DFT results

HSE06 on r2SCAN+rVV10 geometries run on tetragonal (P42/nmc) HfO2 with Ti on 6.25% of the cation sites, clamped to the polar phase's (111) plane at -1% biaxial strain, in its own lowest orientation, one quasi-random Hf30Ti2O64 cell (remark: not checked against measurements; the tetragonal cell is distorted, and is tetragonal only on average) finished: calculated electronic band gap (counting any defect levels) = 5.13 eV
r2SCAN-D4/SMD//B3LYP-D4 with 12 explicit outer waters run on solution-phase equilibrium [TaF5(OH)]⁻ ⇄ [TaOF5]²⁻ + H⁺ (solvent: water) (remark: the same calculation in ωB97M-V/SMD missed its lab check; the method's mean absolute error on like measurements is 2.6 log units) finished: acid dissociation constant (pKa) at 25 °C = 4.7
RPBE on r2SCAN+rVV10 geometries run on Li (single atom) / free-standing pristine 1L 1H-MoSe2 (remark: the same calculation in r2SCAN+rVV10 missed its lab check) finished: −ΔE_ads at the most stable site, relative to the free atom = 1.08 eV, energy at the penetration transition state, referenced to the free atom = 1.65 eV
B2GP-PLYP-D3(BJ)//ωB97X-D3(BJ) run on gas-phase dissociative ionization e⁻ + GeCl3(OMe) → GeCl3 + OCH3⁺ (rearranged) + 2 e⁻ (remark: not checked against measurements) finished: 0 K thermochemical limit for the reaction = 10.87 eV
transition-state theory on r2SCAN+rVV10 run on non-crystalline Al2O3 with 7.2 surface OH groups per square nanometer, reaction Mo(CO)6 → Mo(CO)5* + CO at a full inhibitor layer of hexafluoroacetylacetone (enol) (bound by Hhfac + OH* → C5HO2F6* + H2O; 2.7 per nm²), less one molecule per cell,, surface cell area 1.11 nm², p = 10 Pa (remark: not checked against measurements; an unconfirmed saddle; one patch of a glass that a learned potential made; the slab has a lower form; with estimated vibrations) finished: log10 of the site-normalized net reaction rate in s⁻¹ at 150 °C, with competing channels neglected = -17.7, log10 of the site-normalized net reaction rate in s⁻¹ at 250 °C, with competing channels neglected = -14.4, log10 of the site-normalized net reaction rate in s⁻¹ at 350 °C, with competing channels neglected = -12.1
ωB97M-V//ωB97X-D3(BJ) run on the gas-phase dissociation Rh(CO)(PH3)⁻ → Rh(CO)⁻ + PH3 (remark: not checked against measurements; unsure, as CCSD(T) disagrees) finished: ΔE of dissociation at 0 K = 1.51 eV
rev-vdW-DF2 on r2SCAN+rVV10 geometries run on hydrogenated a-SiCN containing 39 atom % H (Si36N22C28H54 supercell), reaction Si-C + HBr → Si-Br + H-C of one molecule with one Si-C bond, minimum over the sampled bonds of this type (remark: barely checked against measurements; the glass is a bond-switching model; probably about 0.2 eV too low, to judge by coupled cluster on molecules; the molecule may have easier ways to react) finished: transition state energy ETS (referenced to the free gas and pristine glass) = -0.19 eV
LC-ωPBE-D3(BJ)/SMD//B3LYP-D4 run on aqueous-phase silicon–nitrogen bond hydrolysis assisted by HF in silicon nitride modeled as the SiF3-N(SiH3)2 cluster, 3 extra explicit H2O, [etchant] = 1 M, associative alternative to the lowest pathway found (remark: this method missed its lab check; a structure keeps a stray imaginary mode; ωB97M-V's Si-N barriers are far below those from measured etch rates) finished: activation free energy at 25 °C (largest rise from the reactants or any earlier minimum) = 71.8 kJ mol⁻¹
r2SCAN+rVV10 run on orthorhombic Pca2_1 ZrO2 with Gd and Ge on 6.25% and 3.12% of the cation sites and compensating V_O on 1.56% of the O sites, stress-free, Zr29Gd2GeO63 SQS supercell, one configuration (remark: not checked against measurements) finished: B_VRH = 200 GPa, Hill average of the shear modulus, μH = 89 GPa
LAK on r2SCAN geometries run on amorphous In-Ga-Zn oxide (In:Ga:Zn = 3:1:2), O atom (bonded to 3 In and 1 Zn at 2.10 to 2.49 Å), defect-free, quenched sample 3 (remark: such values missed their lab check; a learned potential made the glass) finished: ¹⁷O NMR quadrupolar coupling parameter C_Q = 3.60 MHz
r2SCAN+rVV10 run on GaN(10-10) surface terminated by one NH2 per top-layer Ga and one H per top-layer N, reaction NH2* + H2S → SH* + NH3 (surface group's replacement), surface supercell of 0.99 nm² (remark: not checked against measurements) finished: ΔE_ads before reaction (negative if bound) = -0.41 eV, overall reaction energy, from separated reactants to separated products = -0.52 eV, best-site reaction energy including product desorption, from separated reactants to separated products (best of the sites found) = -0.68 eV, product-complex energy relative to the separated reactants (products adsorbed, not yet desorbed) = -0.91 eV, desorption energy E_des (gaseous product) = 0.39 eV
r2SCAN+rVV10//rev-vdW-DF2 run on the reaction CH3CHNCH3* → CH3CNCH3* + H* on Al-terminated RuAl(100) (remark: the same calculation in rev-vdW-DF2 missed its lab check) finished: ETS − EIS, with the adsorbed reactant as initial state = 0.47 eV, transition-state energy referenced to the vapour-phase reactant = -0.86 eV
detailed balance with unit sticking on optB88-vdW//rev-vdW-DF2 run on SiBr2I2 adsorbed on the Si-terminated TaSi2(10-12) surface (remark: the same calculation in rev-vdW-DF2 missed its lab check on binding energies) finished: log10 of the thermal desorption rate constant k_des in s⁻¹ at 200 °C = 10.3, log10 of the thermal desorption rate constant k_des in s⁻¹ at 300 °C = 11.5, log10 of the thermal desorption rate constant k_des in s⁻¹ at 400 °C = 12.3
r2SCAN+rVV10 run on T-phase (P42/nmc) Hf0.5Zr0.5O2 (001) film with 4 layers of metal ions and vacuum on both sides, bare slab with cations ordered in alternating Hf and Zr planes, Miller indices for a 3.6 × 3.6 × 5.2 Å cell (remark: not checked against measurements; it may have no barrier to the lower form; only metastable; the k-mesh can miss a band edge) finished: E_vac − E_CBM(bulk) averaged over both faces = 3.28 eV
HSE06-D3(BJ)//r2SCAN+rVV10 run on non-crystalline Ta2O5 with 4.7 surface OH groups per square nanometer, reaction BuPO3H2 → PC4H10O3* + H* (BuPO3H2 = butylphosphonic acid), supercell area of 1.27 nm² (remark: not checked against measurements; one patch of a glass that a learned potential made; the slab has a lower form) finished: energy of the adsorbed products relative to the separated reactants, with surface annealing = -2.67 eV
transition-state theory on RPBE//r2SCAN+rVV10 run on β-Si3N4(0001) surface with 6.0 NH2/nm² and 6.0 NH/nm², reaction N-HfCl3* + N2H4 → N-HfCl2(NHNH2)* + HCl (co-reactant's ligand exchange; following N-H* + HfCl4 → N-HfCl3* + HCl; the grafted Hf is bonded to one N and three NH2 of the surface), surface supercell of 1.50 nm² (remark: r2SCAN+rVV10 missed its lab check on barriers; a higher saddle may lie on the way; the products lie above the transition state) finished: common logarithm of the barrier-crossing frequency per free site, in s⁻¹, from the gas at 1 Torr and 100 °C = -17.0, common logarithm of the barrier-crossing frequency per free site, in s⁻¹, from the gas at 1 Torr and 200 °C = -13.3, common logarithm of the barrier-crossing frequency per free site, in s⁻¹, from the gas at 1 Torr and 300 °C = -10.9, common logarithm of the barrier-crossing frequency per free site, in s⁻¹, from the gas at 1 Torr and 400 °C = -9.2